Computed values

| Compound | Symmetry | System | Theory | Remark | Result |
|---|---|---|---|---|---|
| Zn₃Mo₂O₉ | P2₁/m, No. 11 | native O interstitial | HSE06 | further charges may be stable | transition level above valence band (0/-2) 2.34 eV; transition level below conduction band (0/-2) 2.15 eV |
| La₂Zr₂O₇ | C2/m, No. 12 | native Zr interstitial, growth conditions most conducive to defect formation | r2SCAN with HSE06 band edges | further charges may be stable | formation energy with Fermi level in mid gap -1.45 eV |
| Ta0.762Nb0.238Te2 | C2/m | random alloy | r2SCAN+rVV10 | - | mixing energy -1.1 meV/atom; interaction parameter -0.019 eV per shared site; density 8.61 g/cm³; volume above Vegard's law 0.1 % |
| CaMn2As2 | P-3m1 | - | r²SCAN | - | formation energy -0.92 eV/atom |
| α-Cu(IO₃)₂ | - | (001) surface plane, top layer I, then O and O | r²SCAN | - | moment within spheres of topmost atoms (Cu) 0.66 μB |
| MgRh₆Al₅ | Immm, No. 71 | (011) surface plane, top layer Mg, then Rh and, on the other side, top layer Rh, then Al, Rh, Al and Rh | r²SCAN | - | mean surface energy 2.44 J/m²; mean tensile surface stress averaged over directions 2.3 N/m |
| Fe₃Ni₂Pd | Cmmm, No. 65 | (131) surface plane, top layer Fe₃Ni₂Pd, then Fe₃Ni₂Pd | r²SCAN | - | work function 4.80 eV |
| KSb₂Se₄ | P1̄, No. 2 | (011) surface plane, top layer Se, then Se and K, from the bulk band edges | r2SCAN+rVV10 | - | ionization potential 4.71 eV |
| zinc-blende CdTe | - | complex formed by substitutional Ga on the Cd site and H in an interstitial position | r²SCAN | - | transition level above valence band (+2/0) 0.30 eV |
| rutile GeO₂ | - | complex formed by substitutional As on the Ge site and a Ge vacancy defect | PBE0 | As_Ge–v_Ge(+1) can rearrange into a lower defect; the host may rearrange around As_Ge–v_Ge(+1); the host may rearrange around As_Ge–v_Ge(0); As_Ge–v_Ge can rearrange into a lower defect | transition level above valence band (+1/0) 1.49 eV |
| CaAl₂SiO₆ | Cc, No. 9 | substitutional Mg on the Al site, Wyckoff 4a (0.01, 0.41, 0.52), at the chemical potential limit that most favors the defect | r2SCAN with HSE06 band edges | - | formation energy with Fermi level at valence band top (charge +1) 2.51 eV; formation energy with Fermi level at valence band top (charge 0) 1.84 eV; formation energy with Fermi level at valence band top (charge -1) 3.10 eV |
| MgZnS₂ | Pmc2₁, No. 26 | (110) surface plane, top layer MgZnS₂, then MgZnS₂ | r²SCAN | - | filled surface states above valence top 0.16 eV; tensile surface stress averaged over directions 0.0 N/m |